Calculated properties

wurtzite aluminum nitride, C_N–Ge_Al complex, charge -1, spin 1/2, about Cs symmetry, nucleus: Al with 4 N at 1.88 to 1.90 Å, 5.23 Å from the atom with the most spin, mean of 2 alike
functional: hybrid DFT (HSE06)
remark: this charge is never the stable one; the isotropic part lacks core polarization
isotropic ²⁷Al HFCC: 11.5 MHz
b(²⁷Al) = (A∥ − A_iso)/2: 0.43 MHz